Calculated properties

- InSe2 (C2/m): r2SCAN+rVV10 C46 -0.8 GPa
- P₂Th (Pnma, no. 62): DFT-r2SCAN C11 160 GPa, C12 61.8 GPa, C13 88.4 GPa, C22 176 GPa, C23 60.3 GPa, C33 176 GPa